O-vacancy defect near the SiO₂/Si(001) interface, structure 3, d_int = 1.8 Å (in a-SiO₂, from interface #1) / DFT-HSE06 (remark: one site in one model; shallow levels aren't counted) / stable charge state throughout the Si band gap: 0.00 e
an O vacancy near the interface of HfO2/SiO2 on Si(001) (model 2), 1.6 Å into the amorphous SiO2 from interface 3, the second interface of SiO2 with HfO2, at a site bonded to 1 Hf + 2 Si / HISS (remark: one site in one model; shallow levels aren't counted) / stable charge state throughout the Si band gap: 0.00 e
Si on Hf's site near the interface of HfO2 on Si(001), in amorphous HfO₂, 3.5 Å from interface 1 (HfO₂ on the top Si(001) surface), site bonded to 8 O / TASK (remark: one site in one model; shallow levels aren't counted) / stable charge state throughout the Si band gap: 0.00 e
Si on Hf's site near the interface of Hf0.5Zr0.5O2/SiO2 on Si(001), 0.7 Å into the amorphous Hf0.5Zr0.5O2 from interface 2, the first interface of SiO2 with Hf0.5Zr0.5O2, at a site bonded to 6 O / DFT-r2SCAN (remark: one site in one model; shallow levels aren't counted) / stable charge state throughout the Si band gap: 0.00 e